First-principles data

B2GP-PLYP-D3(BJ)//ωB97X-D3(BJ) gives the removal of one chlorine atom from an isolated IrCl2(OH) molecule to leave IrCl(OH) (remark: not checked against measurements; a ground state's spin is unsure) a D_0 of 2.79 eV.
ωB97M-V//ωB97X-D3(BJ) gives the gas-phase dissociation SiH(NMe2)3 → SiH(NMe2)2 + NMe2 (remark: not checked against measurements) a D_0 of 4.20 eV.
CCSD(T)//ωB97X-D3(BJ) gives the removal of one oxygen atom from an isolated P(O)H molecule to leave PH (remark: not checked against measurements) a D_0 of 5.80 eV.
r2SCAN-D4//ωB97X-D3(BJ) gives the removal of one nitrogen atom from an isolated H2CN molecule to leave CH2 (parent molecule: methaniminyl radical) (remark: not checked against measurements) a D_0 of 6.23 eV.
ωB97M-V//ωB97X-D3(BJ) gives the removal of one bromine atom from an isolated MoBr(CO)4 molecule to leave Mo(CO)4 (remark: not checked against measurements) a D_0 of 2.64 eV.
r2SCAN-D4//ωB97X-D3(BJ) gives the gas-phase dissociation Nb(NtBu)Cl3 → Nb(NtBu)Cl2 + Cl (remark: not checked against measurements) a D_0 of 4.67 eV.
ωB97M-V//ωB97X-D3(BJ) predicts that the gas-phase dissociation MoF5(NHtBu) → MoF4(NHtBu) + F (remark: not checked against measurements) has a D_0 of 3.07 eV.
B2GP-PLYP-D3(BJ)//ωB97X-D3(BJ) predicts that the gas-phase dissociation AlMe(OtBu) → Al(OtBu) + CH3 (remark: not checked against measurements) has a D_0 of 1.33 eV.
PBE0-D3(BJ)//ωB97X-D3(BJ) predicts that the gas-phase dissociation ZnMe(SMe) → ZnMe + SMe (remark: not checked against measurements) has a D_0 of 3.30 eV.
ωB97M-V//ωB97X-D3(BJ) gives the gas-phase dissociation GaMe(OSiH3) → Ga(OSiH3) + CH3 (remark: not checked against measurements) a D_0 of 0.74 eV.
CCSD(T)//ωB97X-D3(BJ) predicts that the gas-phase dissociation InMe2(OH) → InMe(OH) + CH3 (remark: not checked against measurements) has a D_0 of 2.65 eV.
r2SCAN-D4//ωB97X-D3(BJ) predicts that vapor-phase MgH(OH) splitting into neutral MgH and OH fragments (remark: not checked against measurements) has a D_0 of 4.55 eV.
PBE0-D3(BJ)//ωB97X-D3(BJ) gives the gas-phase dissociation ZnH(OMe) → ZnH + OCH3 (remark: not checked against measurements) a D_0 of 3.46 eV.
r2SCAN-D4//ωB97X-D3(BJ) predicts that the removal of one iodine atom from an isolated SiFI3 molecule to leave SiFI2 (remark: not checked against measurements) has a D_0 of 2.87 eV.
r2SCAN-D4//ωB97X-D3(BJ) predicts that the gas-phase dissociation BMe2Cl → BMe2 + Cl (remark: not checked against measurements) has a D_0 of 5.22 eV.
CCSD(T)//ωB97X-D3(BJ) predicts that the gas-phase dissociation W(CO)2(PH3) → W(CO)2 + PH3 (remark: not checked against measurements; some of this molecule's thresholds have a large triples correction) has a D_0 of 2.08 eV.
B2GP-PLYP-D3(BJ)//ωB97X-D3(BJ) gives the gas-phase dissociation InCl3(NHMe2) → InCl3 + HNMe2 (remark: not checked against measurements) a D_0 of 1.58 eV.
r2SCAN-D4//ωB97X-D3(BJ) gives the gas-phase dissociation Fe(C4H6)(CO)3 → Fe(CO)3 + 1,3-C4H6 (ligand: butadiene) (remark: not checked against measurements; the double hybrid and the other functionals disagree) a D_0 of 2.66 eV.
ωB97M-V//ωB97X-D3(BJ) gives the gas-phase dissociation SnCl2(SMe2) → SnCl2 + Me2S (remark: not checked against measurements) a D_0 of 0.84 eV.
ωB97M-V//ωB97X-D3(BJ) predicts that the gas-phase dissociation NbFCl → NbF + Cl (remark: not checked against measurements) has a D_0 of 5.09 eV.
PBE0-D3(BJ)//ωB97X-D3(BJ) predicts that the gas-phase dissociation BF3(PMe3) → BF3 + PMe3 (remark: not checked against measurements) has a D_0 of 0.78 eV.
r2SCAN-D4//ωB97X-D3(BJ) gives the gas-phase dissociation WI2 → WI + I (remark: not checked against measurements) a D_0 of 3.21 eV.
r2SCAN-D4//ωB97X-D3(BJ) gives the gas-phase dissociation WS → W + S (remark: not checked against measurements; includes a large, rough spin-orbit shift; a ground state's spin is unsure) a D_0 of 4.73 eV.
r2SCAN-D4//ωB97X-D3(BJ) gives the gas-phase dissociation Si(NMe2)3(OEt) → Si(NMe2)3 + OEt (remark: not checked against measurements; a structure keeps a stray imaginary mode) a D_0 of 4.78 eV.
PBE0-D3(BJ)//ωB97X-D3(BJ) gives the removal of one fluorine atom from an isolated SiF(SH) molecule to leave Si(SH) (remark: not checked against measurements) a D_0 of 5.91 eV.
B2GP-PLYP-D3(BJ)//ωB97X-D3(BJ) gives the gas-phase dissociation Mo(EtCp)(CO)2 → Mo(EtCp)(CO) + CO (remark: not checked against measurements; spin-contaminated) a D_0 of 2.21 eV.
r2SCAN-D4//ωB97X-D3(BJ) gives the removal of one fluorine atom from an isolated SnOF2 molecule to leave SnOF (remark: not checked against measurements) a D_0 of 3.73 eV.
B2GP-PLYP-D3(BJ)//ωB97X-D3(BJ) gives the gas-phase dissociation CuMe2 → CuMe + CH3 (remark: not checked against measurements; the double hybrid and the other functionals disagree) a D_0 of 0.41 eV.
ωB97M-V//ωB97X-D3(BJ) predicts that the gas-phase dissociation ZnMe(SMe) → Zn(SMe) + CH3 (remark: not checked against measurements) has a D_0 of 3.13 eV.
ωB97M-V//ωB97X-D3(BJ) predicts that the gas-phase dissociation ZrHCl → ZrH + Cl (remark: not checked against measurements; a ground state's spin is unsure) has a D_0 of 5.27 eV.
r2SCAN-D4//ωB97X-D3(BJ) gives the gas-phase dissociation Fe(OH)(Me-amd) → Fe(OH) + Me-amd (Me-amd: N,N'-dimethylacetamidinato) (remark: not checked against measurements; a ground state's spin is unsure) a D_0 of 3.94 eV.
B2GP-PLYP-D3(BJ)//ωB97X-D3(BJ) predicts that the gas-phase dissociation SiEt(NMe2) → SiEt + NMe2 (remark: not checked against measurements) has a D_0 of 3.99 eV.